At the HISS level, O-deficient site (V_O) with added Cl close to the a-HfO2/a-In2O3 interface (2.4 Å deep in a-In2O3, measured from interface 1) (remark: one site in one model; a metastable level in HSE06; includes a wider rearrangement of the stack; the same calculation in HSE06 missed its lab check) shows an E_t − E_v (+2/+1), a-In2O3 of 1.11 eV.